Simulation summary

pyridine adsorbed on bare GaAs(110), non-dissociative adsorption, θ = 0.74 nm⁻²
functional: HSE06-D3//r2SCAN+rVV10
remark: the same calculation in r2SCAN+rVV10 missed its lab check
adsorption energy (negative if bound): -1.47 eV

an O vacancy near the interface of amorphous HfO2 on amorphous In3GaZn2O8, 5.0 Å into the amorphous In3GaZn2O8 from interface 1, at a site bonded to 3 Ga + 1 Zn
functional: TASK
remark: one site in one model; one charge is only metastable; the glass itself may hold the carrier; the defect moves or rebonds away from this site; a lower structure may be missing; the same calculation in HSE06 missed its lab check
transition level above valence band of amorphous In3GaZn2O8 (+2/0): 2.36 eV

reaction W(CO)$_{4}$(N$_{2}$)(g) → W(CO)$_{3}$(N$_{2}$)(g) + CO(g)
functional: PBE0-D3(BJ)//ωB97X-D3(BJ)
remark: not checked against measurements
bond dissociation energy at 0 K: 2.00 eV

the gas-phase dissociation MoSF4⁻ → MoSF3⁻ + F
functional: ωB97M-V//ωB97X-D3(BJ)
remark: not checked against measurements
dissociation energy at 0 K: 4.93 eV